Calculated properties

crystal; symmetry; system; theory; remark; surface energy [J/m²]
BaAlSiF; P4/nmm; (100) surface, 16.8 Å film; LDA; doubtful: it includes the strain energy of another functional's geometry; 0.79
ZnPd2V(1 1 0); P4/mmm, No. 123; 3.9 Å film; r2SCAN; -; 1.90
RhIr2Mg6(10-10); P-3m1, No. 164; 7.8 Å film; PBEsol; -; 1.58
BaY3Ru; Pmma; (001) surface, 19.9 Å film; r2SCAN+SOC; -; 0.60
WNb2TaC4(11-20); R3m, No. 160; 4.7 Å film; HSE06; doubtful: it includes the strain energy of another functional's geometry; 3.30
Rh4MnTi5(1 1 0); P4/mmm, No. 123; 8.4 Å film; PET-OMat-S (machine-learned potential); -; 1.95
InZnNi4Hf2(10-10); P-3m1, No. 164; 7.2 Å film; HSE06; doubtful: it includes the strain energy of another functional's geometry; 2.15
PbMgS2(11-20); R-3m, No. 166; 5.8 Å film; r2SCAN+rVV10; -; 0.85